Calculations on an aluminum-on-boron substitution (site 3 of 3) in B₃Ti₂ in No. 15 (substitution level 1/30) with r²SCAN yield an energy of substitution of 3.3 eV.

With vdW-DF-C09, we obtain for a bromine-on-nitrogen substitution in copper(I) tetracyanoborate in No. 215 (substitution level 1/16) (remark: doubtful: it includes the strain energy of another functional's geometry) an energy of substitution of 2.8 eV.

Calculations on a sodium-on-zinc substitution in zinc(II) oxide (substitution level 1/18) with HSE (remark: doubtful: it includes the strain energy of another functional's geometry) yield an energy of substitution of 2.7 eV.

Calculations on Sb substituting for Se in Ga2Se2Te in I41md (1 in 12) with r²SCAN yield an energy of substitution of 2.0 eV.

Calculations on Li substituting for Ti in ramsdellite TiO2 in Pnma (1 in 8) with r2SCAN+rVV10 yield an energy of substitution of 10.2 eV.

Calculations on a phosphorus-on-selenium substitution (site 1 of 2) in Se₂TeZn₃ in No. 156 (substitution level 1/8) with GGA-PBEsol yield an energy of substitution of 1.5 eV.

With PET-MAD-S 1.6 (machine-learned potential), we obtain for In substituting for Ga in AgGaSTe in Cc (1 in 8) an energy of substitution of 0.1 eV.

Calculations on a ruthenium-on-gallium substitution in L12 Fe₃Ga (substitution level 1/8) with SOGGA (remark: doubtful) yield an energy of substitution of 1.7 eV.

With vdW-DF-cx, we obtain for Ge substituting for O (5-fold site) in YAlO3 in Pnma (1 in 24) (remark: doubtful: it includes the strain energy of another functional's geometry) an energy of substitution of 12.6 eV.

Calculations on a phosphorus-on-selenium substitution (site 2 of 2) in SeTeZn₂ in No. 25 (substitution level 1/6) with PET-OMat-S+D3(BJ) (machine-learned potential) yield an energy of substitution of 1.3 eV.

With GGA-PBEsol, we obtain for a barium-on-strontium substitution in AlAu₄Sn₃Sr₂ in No. 115 (substitution level 1/6) an energy of substitution of -0.1 eV.

With r2SCAN+SOC, we obtain for a magnesium-on-silver substitution (next to 12 Ag) in Ag₇Au in No. 225 (substitution level 1/28) an energy of substitution of -0.4 eV.

Calculations on a lead-on-arsenic substitution (4-fold site) in As₃Ca₂Rh₄Ti in No. 115 (substitution level 1/9) with DFT-LDA (remark: doubtful: it includes the strain energy of another functional's geometry) yield an energy of substitution of 1.8 eV.

Calculations on N substituting for O (next to 1 Mg and 3 Sn) in Mg3Sn2ZnO6 in Pm (1 in 24) with DFT-LDA (remark: doubtful: it includes the strain energy of another functional's geometry) yield an energy of substitution of 3.9 eV.

Calculations on Se substituting for Sn in Sn6SiO8 in I-4m2 (1 in 12) with r2SCAN+D3(BJ) yield an energy of substitution of 2.6 eV.

Calculations on an antimony-on-silicon substitution (site 3 of 5) in CoNi₃Si₇V in No. 38 (substitution level 1/14) with vdW-DF3-opt1 (remark: doubtful: it includes the strain energy of another functional's geometry) yield an energy of substitution of 1.7 eV.

Calculations on Ag substituting for Hg in Ca2HgSn in Fm-3m (1 in 8) with SCAN (remark: doubtful: it includes the strain energy of another functional's geometry) yield an energy of substitution of 0.6 eV.

With GGA-PBEsol, we obtain for a silicon-on-carbon substitution in AlC₂Nb₄Sn in No. 187 (substitution level 1/8) an energy of substitution of 2.9 eV.

With GGA-PBEsol, we obtain for a platinum-on-palladium substitution (site 2 of 3) in Cu₃In₂Pd₃ in No. 47 (substitution level 1/12) an energy of substitution of 0.0 eV.

With MACE-MPA-0 (machine-learned potential), we obtain for a tellurium-on-sulfur substitution (site 7 of 8) in HfNbS₈Sn₂ in No. 156 (substitution level 1/24) (remark: doubtful: it includes the strain energy of another functional's geometry) an energy of substitution of 0.7 eV.

Calculations on Cd substituting for Sn in ZrIrSn in P-62c (1 in 12) with GGA-PBEsol (remark: doubtful) yield an energy of substitution of 1.0 eV.

With r²SCAN, we obtain for a chromium-on-iron substitution in D019 Fe₃Sn in No. 194 (substitution level 1/18) an energy of substitution of 0.8 eV.

With r2SCAN+D4, we obtain for an antimony-on-tellurium substitution in Mg₂SiTe₄ in No. 121 (substitution level 1/20) (remark: doubtful: it includes the strain energy of another functional's geometry) an energy of substitution of 1.6 eV.

With GGA-PBEsol, we obtain for a tungsten-on-nickel substitution in B2 nickel monoaluminide (substitution level 1/16) an energy of substitution of 2.5 eV.

With MACE-MPA-0 (machine-learned potential), we obtain for a bromine-on-selenium substitution (3-fold site) in a sheet of arsenic(III) selenide (substitution level 1/27) an energy of substitution of -0.4 eV.

With r²SCAN, we obtain for a bismuth-on-tin substitution (site 1 of 4) in Ge₃Sn₂ in No. 8 (substitution level 1/12) an energy of substitution of 0.9 eV.

With BEEF-vdW, we obtain for Ba substituting for Ca in CaCu3O4 in Cmmm (1 in 4) (remark: doubtful: it includes the strain energy of another functional's geometry) an energy of substitution of 0.5 eV.

With GGA-PBEsol, we obtain for Nb substituting for Ta in TaMoAs4 in Cm (1 in 6) an energy of substitution of -0.3 eV.

Calculations on an arsenic-on-sulfur substitution (site 5 of 5) in Hf₂S₅Se₃Zr₂ in No. 156 (substitution level 1/15) with rVV10 (remark: doubtful) yield an energy of substitution of 2.9 eV.

Calculations on a lead-on-silver substitution (site 1 of 3) in Ag₄Ge₃SnSr₂ in No. 21 (substitution level 1/12) with PET-OMat-S (machine-learned potential) yield an energy of substitution of 0.2 eV.

Calculations on a bismuth-on-tellurium substitution (site 2 of 2) in Ge₆SSe₃Te₂ in No. 1 (substitution level 1/8) with GGA-PBEsol (remark: doubtful: the cells may differ in a second way, such as a distortion that only some of them made, so their differences needn't come from the stated change) yield an energy of substitution of 1.1 eV.

Calculations on a mercury-on-cadmium substitution (site 5 of 5) in Cd₈Se₃Te₅ in No. 8 (substitution level 1/16) with r2SCAN+rVV10 (remark: doubtful: it includes the strain energy of another functional's geometry) yield an energy of substitution of 0.8 eV.